Simulation summary

Within optB86b-vdW, InS (P63/mmc) (started as NiAs type) is found to have an electronic density of states near the Fermi level (within about 0.2 eV) of 0.344 states/eV per atom, a mean Fermi speed of 7.103 10⁵ m/s and a ΔE relative to P63/mmc of 105.2 meV atom⁻¹.
Within r2SCAN, MnP-type NiSi (+2% biaxial strain in (001), no Poisson relaxation) is found to have an electronic density of states near the Fermi level (within about 0.2 eV) of 0.270 states/eV per atom.
Within PBE, ScNbH2 (Pmmm) is found to have an electronic density of states near the Fermi level (within about 0.2 eV) of 0.463 states/eV per atom.
Within PW91, Co3NiGeSi3 (R3) (lattice parameters set to Co3PtGeSi3 values) is found to have an electronic density of states near the Fermi level (within about 0.2 eV) of 0.443 states/eV per atom.
Fe2PtPd3Ni2 (Pmm2) (ε_biax = +0.8% in the (001) plane) was studied in PBEsol, where its electronic density of states near the Fermi level (within about 0.2 eV) equals 0.862 states/eV per atom, its spin polarisation in the vicinity of the Fermi level equals -58.00 %, its maximum site-projected spin moment equals 3.134 Bohr magnetons, its total energy per atom referenced to zero strain equals 1.233 meV atom⁻¹ and its average in-plane normal stress (+ tensile, − compressive) equals 1.990 GPa.
Within PBE+D3(BJ), Cu2AsBr (P3m1) (-1.5% [11-20] uniaxial strain) is found to have an electronic density of states near the Fermi level (within about 0.2 eV) of 0.336 states/eV per atom, a mean Fermi speed of 5.193 10⁵ m/s, a total energy per atom referenced to zero strain of 0.281 meV atom⁻¹ and a uniaxial normal stress (compression negative) of -0.317 GPa.
Within PBE, HfV (Cmmm) (lattice parameters set to TaV values) is found to have an electronic density of states near the Fermi level (within about 0.2 eV) of 1.800 states/eV per atom, a mean Fermi speed of 3.401 10⁵ m/s, a spin polarisation in the vicinity of the Fermi level of -1.87 % and a maximum site-projected spin moment of 0.367 Bohr magnetons.
ZrCuP (P-62m) was studied in PW91 (remark: doubtful), where its electronic density of states near the Fermi level (within about 0.2 eV) equals 0.421 states/eV per atom.
L12-ordered AgAu3 (ε_biax = +1.5% in the (001) plane) was studied in PBE+SOC, where its electronic density of states near the Fermi level (within about 0.2 eV) equals 0.272 states/eV per atom, its mean Fermi speed equals 9.344 10⁵ m/s, its total energy per atom referenced to zero strain equals 2.666 meV atom⁻¹ and its average in-plane normal stress (+ tensile, − compressive) equals 1.396 GPa.
Within LDA, TiReSe4 (P-6m2) is found to have an electronic density of states near the Fermi level (within about 0.2 eV) of 0.713 states/eV per atom.
Within LDA, Ca2TiVO6 (P4/mmm) (remark: doubtful) is found to have an electronic density of states near the Fermi level (within about 0.2 eV) of 0.284 states/eV per atom.
Mg3PtSe2Te2 (Pmmm) was studied in PBEsol, where its electronic density of states near the Fermi level (within about 0.2 eV) equals 0.321 states/eV per atom, its polycrystalline shear modulus in the Voigt-Reuss-Hill approximation equals 31.89 GPa, its E_Hill equals 81.97 GPa, its isotropic Poisson ratio (VRH) equals 0.285, its polycrystalline P-wave velocity equals 4.094 km/s and its polycrystalline transverse sound velocity equals 2.245 km/s.